{"compound": "[Si(C₃H₂O₄)₂(OH)₂]²⁻ dissolved in water", "system": "octahedral, singlet, ligand bound by 4 carboxyl O; ligand, in any protonation state: malonate", "method": "B3LYP-D4/C-PCM with 12 explicit outer waters", "dav(Si–O_carboxyl) [Å]": 1.817, "average Si–OH bond length [Å]": 1.720, "number of H-bonds donated to outer-shell waters": 1, "number of hydrogen bonds donated to the solute by outer-shell water molecules": 9}
{"compound": "a-InGaO (In:Ga = 2:1)", "system": "O atom (bonded to 3 In and 1 Ga; 3.01 Å from the defect) at two interstitial H from a split H2 (charge 0; as one H on metal and a hydroxyl; the metals nearest to either H are In at 1.7 Å, Ga at 2.5 Å, In at 2.7 Å, In at 2.8 Å and In at 3.0 Å)", "method": "r²SCAN", "remark": "not checked against measurements; a learned potential made the glass; with the core hole its sign may differ", "initial-state O 1s core-level binding energy shift relative to the O average in the defect-free film [eV]": 0.36, "initial-state chemical shift of the O 1s XPS binding energy from the same atom's defect-free value [eV]": -0.21}
{"compound": "reactant complex (RC) of the protolysis BCl₃(g) + CH₃SH(g) → BCl₂SCH₃(g) + HCl(g)", "system": "total electron spin 0", "method": "ωB97X-D3(BJ)", "S − ΣS(free reactants) at 298 K, 1 bar [J/(mol K)]": -154.2, "Hirshfeld fragment charge (first reactant) [e]": -0.40}
{"compound": "amorphous In-Zn oxide (In:Zn = 5:1)", "system": "H atom (neighbours In at 1.83 Å (which has 4 O); nearest O at 2.65 and 2.69 Å) at two interstitial H from a split H2 (charge 0; as one H on metal and a hydroxyl; the metals nearest to either H are In at 1.8 Å, Zn at 2.3 Å, Zn at 2.4 Å, In at 2.8 Å and In at 2.8 Å)", "method": "HSE06 on r2SCAN geometries", "remark": "such values missed their lab check, which had only other elements; a learned potential made the glass", "C_Q(²H) [MHz]": 0.045, "η (EFG)": 0.10}
{"compound": "single Ge adatom on the Hf(0001) surface", "method": "transition-state theory on PBEsol", "remark": "the same calculation in r2SCAN+rVV10 missed its lab check on barriers", "rate constant k_hop(25 °C) per path, easiest direction [s⁻¹]": 6.8e+08, "rate constant k_hop(100 °C) per path, easiest direction [s⁻¹]": 3.5e+09, "rate constant k_hop(250 °C) per path, easiest direction [s⁻¹]": 2.3e+10, "rate constant k_hop(400 °C) per path, easiest direction [s⁻¹]": 6.6e+10}
{"compound": "the gas-phase dissociation Ru(CO)(tBu-dad)⁻ → Ru(CO)⁻ + tBu-dad", "system": "tBu-dad: 1,4-di-tert-butyl-1,4-diazabutadiene", "method": "ωB97M-V//ωB97X-D3(BJ)", "remark": "not checked against measurements", "dissociation energy at 0 K [eV]": 2.49}
{"compound": "Ru(0001), with a quarter layer of O in hcp hollows (2×2)", "system": "band of the symmetric C-H stretch of CH3 bonded to N (6 modes per cell) at the reacting site after the step Hf(NMe2)4 → Hf(NMe2)3* + NMe2*, 1.0 nm² cell", "method": "r2SCAN+rVV10", "remark": "such values missed their lab check in r2SCAN+rVV10; the product may have lower forms", "intensity-weighted centroid of the harmonic frequencies [1/cm]": 2940, "anharmonic wavenumber ν̃_anh (Morse approximation) [1/cm]": 2807, "harmonic band position after H → D exchange [1/cm]": 2112}
{"compound": "3C-SiC", "space_group": "F-43m", "system": "Be on Si's site, 3C polytype, charge -1, spin 1/2, about C3v symmetry, nucleus: Si with 4 C at 1.88 to 1.89 Å, 4.64 Å from the atom with the most spin, mean of 3 alike", "method": "r2SCAN on HSE06 geometries", "remark": "the isotropic part lacks core polarization", "isotropic part of the ²⁹Si hyperfine tensor [MHz]": -2.41, "axial component b of the ²⁹Si hyperfine tensor (A∥ = a + 2b) [MHz]": -1.08}
{"compound": "β-Si₃N₄(0001) with 6.0 NH₂ and 6.0 NH per nm², after adding 2.7 HCl per nm²", "system": "one impact of a neutral 50 eV Ar atom, incident along the normal, on a line that passes 1.67 Å from Cl 1.9 Å above the top and 1.51 Å from H 0.5 Å above the top, slab at 0 K", "method": "r2SCAN molecular dynamics", "remark": "not checked against measurements; a longer run might end differently; one trajectory, not a mean", "z_top − z_Ar for the Ar that stays, relaxed, with z_top the host's highest atom [Å]": 2.8, "distance from the Ar that stays to the nearest H atom (after relaxing) [Å]": 2.28, "number of the slab's bonds left broken between the atoms that remain, after relaxing": 5, "count of newly formed bonds among the remaining slab atoms after relaxation": 5}
{"compound": "wurtzite GaN", "space_group": "P63mc", "system": "Ca on Ga's site next to Mn on Ga's site, charge -1, spin 2, about Cs symmetry, nucleus: N with 1 Mn at 1.87 Å, 2 Ga at 1.91 Å and 1 Ca at 2.26 Å, 1.87 Å from the atom with the most spin", "method": "HSE06", "¹⁴N HFC principal value Aii (lowest in magnitude) [MHz]": -0.24, "intermediate-magnitude principal value of the ¹⁴N hyperfine tensor [MHz]": 1.55, "¹⁴N HFC tensor principal value of greatest magnitude [MHz]": -5.55, "core contribution to A_iso(¹⁴N) [MHz]": 0.99}
{"compound": "Ta2C", "space_group": "P-3m1", "system": "B migration by the interstitial mechanism, at the highest saddle for diffusion in three dimensions, B next to 6 Ta and 1 C, host C displaced off the lattice sites", "method": "r²SCAN", "B LVM energy (lowest of 3 modes, fixed host) [meV]": 82, "energy quantum of the second-highest of the three localised boron vibrations with the host held fixed [meV]": 85, "highest vibrational mode energy ħω of B (host atoms fixed) [meV]": 89}
{"compound": "molybdenum", "space_group": "Im3̄m", "system": "substitutional-interstitial W-O pair (W on the Mo site), 108-site supercell, pair separation 3.79 Å, 1 common host neighbor, O coordinated by 4 Mo", "method": "r²SCAN", "change in relaxation volume upon pair formation [Å³]": 0.2, "greatest distance moved by a host atom [Å]": 0.35, "net Bader charge of tungsten [e]": -0.16, "closest W-Mo contact [Å]": 2.62, "W off-site displacement [Å]": 0.04, "net Bader charge of oxygen [e]": -1.26}